Compound & Space group & Case & Functional & Remark & Surface energy [J/m2] \\
\hline
orthorhombic ordered Cd$_{0.5}$Zn$_{0.5}$Te & #26 & (110)-oriented surface, 7.7 Å film & r²SCAN & - & 0.24 \\
RuZn2Si & P63/mmc & (10-10) surface, 6.9 Å film & PET-OMat-S (machine-learned potential) & - & 1.74 \\
orthorhombic ordered Hf$_{0.5}$Zr$_{0.5}$N & #59 & (001)-oriented surface, 16.3 Å film & r2SCAN+D3(BJ) & - & 2.56 \\
Cs2BaSn2S4 & C2/m & (010) surface, 8.3 Å film & r2SCAN+SOC & doubtful: it includes the strain energy of another functional's geometry & 0.20 \\
monoclinic PdAg$_{4}$Sn intermetallic & #12 & (100)-oriented surface, 8.6 Å film & r²SCAN & - & 0.91 \\
tetragonal ZrPt$_{2}$Si$_{2}$ (zirconium platinum silicide) & #129 & (100)-oriented surface, 5.8 Å film & optPBE-vdW & doubtful: it includes the strain energy of another functional's geometry & 1.71 \\
In8Al & I4/mmm & (100) surface, 5.1 Å film & HSE & doubtful: it includes the strain energy of another functional's geometry & 0.46 \\
tetragonal Ba$_{2}$SnBi$_{2}$ intermetallic & #127 & (100)-oriented surface, 21.0 Å film & r2SCAN+SOC & doubtful: it includes the strain energy of another functional's geometry & 0.26 \\
orthorhombic Hf$_{5}$Zn intermetallic & #65 & (010)-oriented surface, 6.5 Å film & HSE & doubtful: it includes the strain energy of another functional's geometry & 2.18 \\
monoclinic CuNiO$_{2}$ (copper nickel oxide) & #12 & (100)-oriented surface, 4.8 Å film & MACE-MPA-0 (machine-learned potential) & - & 0.78 \\
monoclinic Cd$_{2}$Zn$_{3}$SSe$_{4}$ & #5 & (100)-oriented surface, 13.7 Å film & HSE & - & 0.70 \\
monoclinic Rh$_{2}$CuAl$_{8}$ intermetallic & #12 & (010)-oriented surface, 20.4 Å film & OFR2 & doubtful: it includes the strain energy of another functional's geometry & 1.14 \\
rhombohedral Sc$_{4}$Rh$_{2}$Ga intermetallic & #166 & (0001)-oriented surface, 21.8 Å film & LDA & doubtful: it includes the strain energy of another functional's geometry & 1.23 \\
tetragonal Sr$_{2}$Pd intermetallic & #140 & (100)-oriented surface, 3.7 Å film & r²SCAN & - & 0.57 \\
Ca3PtAl3Sn2 & P-62m & (10-10) surface, 12.5 Å film & vdW-DF3-opt1 & doubtful: it includes the strain energy of another functional's geometry & 1.01 \\
hexagonal Hf$_{3}$Cu$_{4}$Si$_{2}$ (hafnium copper silicide) & #189 & (10-10)-oriented surface, 10.8 Å film & r2SCAN+SOC & doubtful: it includes the strain energy of another functional's geometry & 2.37 \\
orthorhombic Ti$_{3}$Zn$_{2}$Ga intermetallic & #65 & (100)-oriented surface, 7.9 Å film & GGA-PBEsol & - & 1.88 \\
tetragonal MoCo$_{3}$Al$_{2}$ intermetallic & #123 & (110)-oriented surface, 7.7 Å film & EAM (force field) & - & 1.65 \\
tetragonal MgPt$_{5}$Ag$_{2}$ intermetallic & #139 & (100)-oriented surface, 3.9 Å film & HSE & doubtful: it includes the strain energy of another functional's geometry & 1.69 \\
SrAuP & P-6m2 & (11-20) surface, 6.4 Å film & MACE-MPA-0 (machine-learned potential) & - & 0.78 \\
tetragonal BaCa$_{4}$Zn intermetallic & #123 & (110)-oriented surface, 5.4 Å film & r²SCAN & - & 0.45 \\
monoclinic Pd$_{7}$Au$_{5}$ intermetallic & #12 & (100)-oriented surface, 6.4 Å film & GGA-PBEsol & - & 1.52 \\
orthorhombic Au$_{3}$In$_{4}$Sb$_{2}$ (gold indium antimonide) & #71 & (010)-oriented surface, 7.0 Å film & r2SCAN+SOC & doubtful: it includes the strain energy of another functional's geometry & 0.50 \\
monoclinic CaY$_{3}$Bi$_{4}$ intermetallic & #13 & (010)-oriented surface, 8.8 Å film & HSE & doubtful: it includes the strain energy of another functional's geometry & 0.72 \\
rhombohedral SnGeSeTe & #160 & (010)-oriented surface, 4.2 Å film & HISS & doubtful: it includes the strain energy of another functional's geometry & 0.13 \\
tetragonal Nb$_{4}$CoAs (niobium cobalt arsenide) & #124 & (101)-oriented surface, 7.8 Å film & HSE & doubtful: it includes the strain energy of another functional's geometry & 2.30 \\
tetragonal Ag$_{2}$Cu$_{7}$ intermetallic & #139 & (110)-oriented surface, 7.7 Å film & LDA & doubtful: it includes the strain energy of another functional's geometry & 1.67 \\
orthorhombic Y-Ir-Ni-Al compound Y2IrNiAl & No. 44 & (100)-oriented surface, 8.3-Å-thick slab & HSE & doubtful: it includes the strain energy of another functional's geometry & 1.51 \\
trigonal InAlSbAs & #156 & (11-20)-oriented surface, 8.6 Å film & GGA-PBEsol & - & 0.51 \\
orthorhombic HfZrCu$_{3}$ intermetallic & #63 & (010)-oriented surface, 12.6 Å film & PET-MAD-S 1.6 (machine-learned potential) & - & 1.97 \\
monoclinic BaCoO8Te2 & No. 12 & (100)-oriented surface, 8.5-Å-thick slab & PBEsol+SOC & doubtful: it includes the strain energy of another functional's geometry & 0.16 \\
tetragonal YSc$_{4}$ intermetallic & #139 & (110)-oriented surface, 7.0 Å film & PET-OMAD-S (machine-learned potential) & - & 1.06 \\